Calculated properties

Task: estimate the PBEsol ΔSCF on r²SCAN+rVV10 geometries result for a surface Ir atom (bonded to 9 Ir, and to O of the adsorbate; 1.2 Å below the adsorbate-free surface's top heavy atom) beside intact adsorbed MoOCl4 on Ir(111)-(2×2) with 0.25 ML of O in fcc sites (areal coverage of 0.98 per square nanometer) (remark: its lab check passed, but had no case like this; at best metastable, as a reacted form is lower).
Answer: Ir 4f7/2 BE (vs. EF, one-point calibration to experiment) 60.47 eV and Ir 4f7/2 binding energy shift relative to the substrate peak -0.33 eV